First-principles data

compound & space group & case & functional & remark & result \\
\hline
Y$_{5}$SiSe$_{5}$ & C2/m & - & r²SCAN+SOC & - & computed bandgap energy 0.0 eV \\
VRu3Ge2 & P4/mmm & - & PET-OMat-S (machine-learned potential) & - & stiffness matrix element C44 67.69 GPa; Poisson's ratio (Voigt–Reuss–Hill average) 0.338; longitudinal wave velocity of the polycrystalline aggregate 5.628 km s⁻¹; aggregate shear-wave velocity V$_{S}$ 2.781 km s⁻¹; Θ$_{D}$ (elastic) 386.9 K \\
Mn$_{2}$Fe$_{2}$Co(10$\bar{1}$1) & R$\bar{3}$m & 6.3 Å thick film & PBEsol & doubtful & electronic DOS in a window of about ±0.2 eV centered on the Fermi energy 1.394 states/eV per atom; spin polarization near the Fermi level -4.81 %; largest on-site spin moment 2.595 Bohr magnetons \\
CaNi$_{8}$ & I4/mmm & neutral nitrogen in an interstitial position, supercell size: 27 atoms, reference: pure elements & PET-OMat-S (machine-learned potential) & - & E$_{form}$ -0.4 eV \\
Ru$_{2}$RhCo$_{2}$Al$_{5}$ & Pm & - & HSE06 & - & electronic DOS in a window of about ±0.4 eV centered on the Fermi energy 0.196 states/eV per atom \\
AmOCl & P4/nmm & I substituting for Cl, 1 in 8 & PBEsol & - & total magnetization of the cell 48 Bohr magnetons; largest on-site spin moment 5.366 Bohr magnetons \\
SrMgTiPt$_{2}$ & I$\bar{4}$m2 & calcium at the magnesium position, 1-in-5 replacement & optB88-vdW & - & electronic DOS in a window of about ±0.4 eV centered on the Fermi energy 0.892 states/eV per atom \\
SnSi9 & I-4 & - & GFN1-xTB (tight binding) & - & computed largest eigenvalue gap in the neighborhood of the Fermi level 0.428 eV; computed HOMO-LUMO gap 0.428 eV \\
MoP$_{2}$ (molybdenum diphosphide) & P2$_{1}$ & - & TASK & - & electronic DOS in a window of about ±0.4 eV centered on the Fermi energy 0.150 states/eV per atom \\
Cu$_{2}$GeTe$_{3}$ (copper germanium telluride) & Cm & iridium at the germanium position, 1-in-5 replacement & r2SCAN & - & electronic DOS in a window of about ±0.4 eV centered on the Fermi energy 0.271 states/eV per atom \\
RhAg$_{8}$ & I4/mmm & neutral vacant silver site (next to 10 Ag and 2 Rh), 27-atom host supercell & HSE06 & - & electronic DOS in a window of about ±0.4 eV centered on the Fermi energy 0.337 states/eV per atom \\
CaPdPtGe$_{2}$ & Cmme & arsenic at the germanium position (5-fold site), 1-in-12 replacement & r²SCAN+SOC & - & electronic DOS in a window of about ±0.4 eV centered on the Fermi energy 0.439 states/eV per atom \\
CaRh$_{2}$B$_{2}$ & Fddd & neutral calcium-on-rhodium antisite, supercell size: 30 atoms, reference: pure elements & PET-OMAD-S (machine-learned potential) & - & E$_{form}$ 4.1 eV \\
ordered Ge$_{0.75}$Si$_{0.25}$ & R3m & - & r2SCAN & - & cell length a 3.968 Å; length of lattice vector c 38.81 Å \\
Hg2Zn3Se2Te3 & R3m & (11-20) surface, 8.6 Å film & PBEsol & - & electron affinity (EA) 4.2 eV \\
TiTaSb & I4/mmm & neutral Ti vacancy, 30-atom cell & r2SCAN & - & electronic DOS in a window of about ±0.4 eV centered on the Fermi energy 0.618 states/eV per atom \\